First-principles data

- orthorhombic Cu₂Al₃ (space group No. 69): DFT-PBEsol volume 14 Å³/atom